Within r²SCAN+U, CsCrV2O7 in P2/c is found to have a highest phonon frequency of 1035 cm-1, a mean phonon frequency of 392 cm-1, a Debye temperature of the mean phonon frequency of 751 K, a widest phonon gap of 111 cm-1, a zero point energy of 72.8 meV/atom and an isochoric specific heat at 298 K of 0.505 J/(g K).
ScIn2S4 in Imma was studied in r2SCAN meta-GGA, where its highest phonon frequency equals 325 cm-1, its mean phonon frequency equals 178 cm-1, its Debye temperature of the mean phonon frequency equals 342 K, its widest phonon gap equals 0 cm-1, its zero point energy equals 33.1 meV/atom and its isochoric specific heat at 298 K equals 0.403 J/(g K).
Within r2SCAN meta-GGA, SrZr4(AsO4)6 in R-3 is found to have a highest phonon frequency of 1024 cm-1, a highest longitudinal phonon frequency at gamma of 1024 cm-1, a mean phonon frequency of 398 cm-1, a Debye temperature of the mean phonon frequency of 763 K, a widest phonon gap of 281 cm-1 and a zero point energy of 74.0 meV/atom.
EuSnF7 in P21 was studied in r2SCAN meta-GGA, where its highest phonon frequency equals 645 cm-1, its highest longitudinal phonon frequency at gamma equals 636 cm-1, its mean phonon frequency equals 264 cm-1, its Debye temperature of the mean phonon frequency equals 507 K, its widest phonon gap equals 64 cm-1 and its zero point energy equals 49.1 meV/atom.